Within PET-OMat-S (machine-learned potential), MoWSi4 (space group C2/m) is found to have a Voigt–Reuss–Hill shear modulus of 160.3 GPa and an isotropic Young's modulus in the Voigt–Reuss–Hill (VRH) scheme of 382.9 GPa. Within Stillinger-Weber (force field), Zn3Hg2S4Se (space group R3m) is found to have a Voigt–Reuss–Hill shear modulus of 28.36 GPa, an isotropic Young's modulus in the Voigt–Reuss–Hill (VRH) scheme of 76.26 GPa, a C11 of 122.8 GPa, a C12 of 62.11 GPa, a C13 of 59.60 GPa and a C33 of 127.8 GPa. Within SevenNet-l3i5+D3(BJ) (machine-learned potential), tetragonal SiS2 (space group I-42d) is found to have a Voigt–Reuss–Hill shear modulus of 19.42 GPa, an isotropic Young's modulus in the Voigt–Reuss–Hill (VRH) scheme of 47.20 GPa, a C11 of 49.20 GPa, a C12 of 1.38 GPa, a C13 of 29.86 GPa and a C33 of 57.54 GPa. GaAlSb2 (space group P-4m2) was studied in r2SCAN, where its Voigt–Reuss–Hill shear modulus equals 33.74 GPa, its isotropic Young's modulus in the Voigt–Reuss–Hill (VRH) scheme equals 84.09 GPa, its energy of mixing ΔE_mix (reference states: GaSb and AlSb, both in space group F-43m) equals 3.838 meV per atom, its ν_H equals 0.246, its isotropic aggregate V_P equals 4.543 km/s and its speed of sound (shear waves, polycrystal) equals 2.636 km/s. Within vdW-DF, WNbS3Se (space group P3m1) is found to have a Voigt–Reuss–Hill shear modulus of 22.70 GPa, an isotropic Young's modulus in the Voigt–Reuss–Hill (VRH) scheme of 57.63 GPa, a C11 of 166.4 GPa, a C12 of 52.10 GPa, a C13 of 6.75 GPa and a C33 of 33.47 GPa. Within rVV10, ThSe3 (space group P2_1/m) is found to have a Voigt–Reuss–Hill shear modulus of 15.42 GPa, an isotropic Young's modulus in the Voigt–Reuss–Hill (VRH) scheme of 39.96 GPa and a ν_H of 0.296. Within PBEsol, GaB3P4 (space group P-43m) is found to have a Voigt–Reuss–Hill shear modulus of 112.4 GPa, an isotropic Young's modulus in the Voigt–Reuss–Hill (VRH) scheme of 265.7 GPa, a C11 of 260.5 GPa, a C12 of 78.60 GPa, a C44 of 129.5 GPa and a ν_H of 0.182. AlIn2Sc2N5 (space group R3m) was studied in PET-OMat-S (machine-learned potential), where its Voigt–Reuss–Hill shear modulus equals 111.9 GPa, its isotropic Young's modulus in the Voigt–Reuss–Hill (VRH) scheme equals 279.9 GPa, its C11 equals 354.2 GPa, its C12 equals 123.1 GPa, its C13 equals 85.00 GPa and its C33 equals 389.1 GPa. Pb3SnCs4I12 (space group Im-3m) was studied in PET-MAD-S 1.6 (machine-learned potential), where its Voigt–Reuss–Hill shear modulus equals 7.32 GPa, its isotropic Young's modulus in the Voigt–Reuss–Hill (VRH) scheme equals 18.94 GPa and its highest phonon frequency at q = 0 for the cell used in the calculation equals 126.1 cm⁻¹. Within PBEsol, AlGa3O6 (space group R3) is found to have a Voigt–Reuss–Hill shear modulus of 107.0 GPa, an isotropic Young's modulus in the Voigt–Reuss–Hill (VRH) scheme of 277.1 GPa, a C11 of 402.7 GPa, a C12 of 172.8 GPa, a C13 of 127.9 GPa and a C33 of 369.6 GPa. Within PET-OMAD-S (machine-learned potential), InAlSc4N6 (space group Cm) is found to have a Voigt–Reuss–Hill shear modulus of 134.1 GPa, an isotropic Young's modulus in the Voigt–Reuss–Hill (VRH) scheme of 329.6 GPa, a highest phonon frequency at q = 0 for the cell used in the calculation of 668.8 cm⁻¹ and an energy of mixing ΔE_mix (reference states: Sc5InN6 and Al5InN6, both in space group C2/m) of 44.41 meV per atom. Within SevenNet-l3i5 (machine-learned potential), Al3GaInAs5 (space group Cm) is found to have a Voigt–Reuss–Hill shear modulus of 29.37 GPa, an isotropic Young's modulus in the Voigt–Reuss–Hill (VRH) scheme of 75.78 GPa, a highest phonon frequency at q = 0 for the cell used in the calculation of 347.2 cm⁻¹, a ν_H of 0.290, an empirical-model Hv of 4.436 GPa and an isotropic aggregate V_P of 4.817 km/s. SnCa3Te4 (space group Pm-3m) was studied in PET-MAD-S 1.6 (machine-learned potential), where its Voigt–Reuss–Hill shear modulus equals 26.29 GPa, its isotropic Young's modulus in the Voigt–Reuss–Hill (VRH) scheme equals 65.05 GPa, its highest phonon frequency at q = 0 for the cell used in the calculation equals 162.1 cm⁻¹, its energy of mixing ΔE_mix (reference states: SnTe and CaTe, both in space group Fm-3m) equals 8.582 meV per atom, its ν_H equals 0.237 and its isotropic aggregate V_P equals 3.985 km/s. In3PAsSb (space group Cm) was studied in LDA, where its Voigt–Reuss–Hill shear modulus equals 27.45 GPa, its isotropic Young's modulus in the Voigt–Reuss–Hill (VRH) scheme equals 71.06 GPa, its ν_H equals 0.294 and its empirical-model Hv equals 4.145 GPa. Within PET-OMat-S (machine-learned potential), NiPdGe2 (space group Pmn2_1) is found to have a Voigt–Reuss–Hill shear modulus of 43.25 GPa and an isotropic Young's modulus in the Voigt–Reuss–Hill (VRH) scheme of 116.0 GPa. AlCuCoTi (space group P4mm) was studied in SevenNet-0 (machine-learned potential), where its Voigt–Reuss–Hill shear modulus equals 38.03 GPa, its isotropic Young's modulus in the Voigt–Reuss–Hill (VRH) scheme equals 104.9 GPa, its C11 equals 185.8 GPa, its C12 equals 156.8 GPa, its C13 equals 129.9 GPa and its C33 equals 140.6 GPa. Within PET-OMat-S (machine-learned potential), GaInSc4Y2N8 (space group Fmm2) is found to have a Voigt–Reuss–Hill shear modulus of 95.05 GPa, an isotropic Young's modulus in the Voigt–Reuss–Hill (VRH) scheme of 237.4 GPa, a highest phonon frequency at q = 0 for the cell used in the calculation of 605.3 cm⁻¹, an energy of mixing ΔE_mix (reference states: YSc2InN4 and YSc2GaN4, both in space group Pmm2) of -2.868 meV per atom, a ν_H of 0.249 and an isotropic aggregate V_P of 7.224 km/s. Within PET-OMat-S+D3(BJ) (machine-learned potential), InScAlN3 (space group Cm) is found to have a Voigt–Reuss–Hill shear modulus of 63.37 GPa, an isotropic Young's modulus in the Voigt–Reuss–Hill (VRH) scheme of 166.8 GPa, a highest phonon frequency at q = 0 for the cell used in the calculation of 731.5 cm⁻¹, a ν_H of 0.316, an isotropic aggregate V_P of 7.033 km/s and a speed of sound (shear waves, polycrystal) of 3.646 km/s. Within MACE-MPA-0 (machine-learned potential), Zn2SnSiO6 (space group R-3) is found to have a Voigt–Reuss–Hill shear modulus of 33.85 GPa, an isotropic Young's modulus in the Voigt–Reuss–Hill (VRH) scheme of 94.78 GPa, a C11 of 285.6 GPa, a C12 of 148.7 GPa, a C13 of 86.24 GPa and a C33 of 234.2 GPa. Cd3ZnTe3S (space group R3m) was studied in PET-MAD-S 1.6+D3(BJ) (machine-learned potential), where its Voigt–Reuss–Hill shear modulus equals 14.56 GPa, its isotropic Young's modulus in the Voigt–Reuss–Hill (VRH) scheme equals 39.54 GPa, its highest phonon frequency at q = 0 for the cell used in the calculation equals 260.8 cm⁻¹, its energy of mixing ΔE_mix (reference states: Cd3ZnTe4 and Cd3ZnS4, both in space group P-43m) equals 29.52 meV per atom, its ν_H equals 0.358 and its isotropic aggregate V_P equals 3.422 km/s. Within SevenNet-l3i5 (machine-learned potential), GaInSc4Al2N8 (space group Cmmm) is found to have a Voigt–Reuss–Hill shear modulus of 121.2 GPa, an isotropic Young's modulus in the Voigt–Reuss–Hill (VRH) scheme of 304.5 GPa, a highest phonon frequency at q = 0 for the cell used in the calculation of 654.5 cm⁻¹ and an energy of mixing ΔE_mix (reference states: AlSc2InN4 and AlSc2GaN4, both in space group I4/mmm) of -5.173 meV per atom. V2CO (space group R-3m) was studied in SevenNet-l3i5 (machine-learned potential), where its Voigt–Reuss–Hill shear modulus equals 127.3 GPa, its isotropic Young's modulus in the Voigt–Reuss–Hill (VRH) scheme equals 321.7 GPa, its C11 equals 367.7 GPa, its C12 equals 100.8 GPa, its C13 equals 189.2 GPa and its C33 equals 365.0 GPa. Pd3Pt2 (space group Immm) was studied in MACE-MPA-0 (machine-learned potential), where its Voigt–Reuss–Hill shear modulus equals 57.38 GPa and its isotropic Young's modulus in the Voigt–Reuss–Hill (VRH) scheme equals 156.5 GPa. Within MACE-MPA-0 (machine-learned potential), Ti2YS4I (space group P4/mmm) (remark: doubtful: it relaxed to a cell whose proportions differ from the given one's by over 8%) is found to have a Voigt–Reuss–Hill shear modulus of 14.61 GPa, an isotropic Young's modulus in the Voigt–Reuss–Hill (VRH) scheme of 40.39 GPa, a C11 of 82.35 GPa, a C12 of 61.67 GPa, a C13 of 33.42 GPa and a C33 of 95.14 GPa.